DFT results

According to GW (G0W0 from PBE), zinc-blende AlP (F-43m) (-1% biaxial strain in the (001) plane) has a calculated lowest direct bandgap of 4.187 eV. As measured, unstrained AlP (F-43m) has a smallest direct gap of 3.56 eV (300 K).
At the GW (G0W0 from LDA) level, rock-salt NaBr (No. 225) (biaxial ε$_{∥}$ = +3%, (111) plane) shows a calculated lowest direct bandgap of 6.350 eV. In experiments on unstrained NaBr (rock-salt, Fm-3m), the band gap is 7.5 eV (approximate).